- CoAuS2 (R-3m), (11-20) surface, 10.0-Å-thick slab: PBEsol ionisation energy 5.5 eV
- LaAcRb2S4 (P2/m): DD-RSH-CAM calculated widest gap in the density of states around EF 4.374 eV, calculated energy gap between occupied and unoccupied states 4.374 eV
- AlRaO6I (P312), neutral I interstitial, 27-atom simulation cell: SCAN (remark: doubtful: the cell's symmetry or starting geometry may have kept it from a lower structure) calculated widest gap in the density of states around EF 2.150 eV, calculated energy gap between occupied and unoccupied states 0.830 eV
- WSi2C3 (Imm2), (100) surface, 9.1-Å-thick slab: EV93 work function Φ 4.2 eV
- ZnCaSrN2 (I4mm): HISS (remark: doubtful) electron effective mass m* 1.28 m0
- Ga6NiLa2 (Fm-3m), (111) surface, 20.4-Å-thick slab: HSE06 (remark: doubtful: it includes the strain energy of another functional's geometry) specific surface energy 1.2 J m-2
- Mg3Si2 (P4_32_12): HSE12s average DOS within approximately ±0.4 eV of the Fermi level 0.244 states/eV per atom
- Au5Hf (C2/m), (100) surface, 17.6-Å-thick slab: HSE06 work function Φ 4.9 eV